Computed values

Ag4PdNiSn2 (No. 6), +2% biaxial strain in the (001) plane by GGA-PBEsol => lattice constant a 4.954 Å, unit-cell edge length b 4.706 Å, c-axis lattice parameter 5.797 Å, density 10.25 g cm⁻³, mean NN distance 2.805 Å, shortest Sn–neighbor distance in the first coordination shell 2.767 Å
Fe3TeO6 (No. 146), +1.5% uniaxial strain along [0001] by GGA-PBE => lattice constant a 5.263 Å, c-axis lattice parameter 14.24 Å, density 5.704 g cm⁻³, mean NN distance 2.009 Å, shortest Fe–neighbor distance in the first coordination shell 1.971 Å, distance from Fe to its farthest first-shell neighbor 2.161 Å
Y2Mn5Fe6Co6 (No. 166) by GGA-PBE => lattice constant a 8.312 Å, c-axis lattice parameter 12.19 Å
NiSnO2Cl2, sheet, +0.75% uniaxial strain along a shortest lattice vector by LDA => lattice constant a 3.359 Å, unit-cell edge length b 3.961 Å, mean NN distance 2.150 Å, z_max − z_min of the atomic positions 5.130 Å, shortest O–neighbor distance in the first coordination shell 2.009 Å, distance from O to its farthest first-shell neighbor 2.209 Å
ordered InSe0.75S0.25 (No. 156) by r²SCAN+D3(BJ) => lattice constant a 3.984 Å, c-axis lattice parameter 16.79 Å, density 5.239 g cm⁻³, mean NN distance 2.614 Å, shortest S–neighbor distance in the first coordination shell 2.550 Å, distance from S to its farthest first-shell neighbor 2.550 Å
Fe3Co2Ni (P-3m1) by GGA-PBE => lattice constant a 4.022 Å, c-axis lattice parameter 4.936 Å, density 8.263 g cm⁻³, mean NN distance 2.456 Å
tau-boride Ti2Co21B6 by GGA-PBE => lattice constant a 10.45 Å; vs experimental value: a = 10.537 Å (298 K)
silver aluminate (No. 160) by GGA-PBE => lattice constant a 2.897 Å, c-axis lattice parameter 18.39 Å, density 6.217 g cm⁻³, mean NN distance 1.996 Å, shortest Al–neighbor distance in the first coordination shell 1.921 Å, distance from Al to its farthest first-shell neighbor 1.956 Å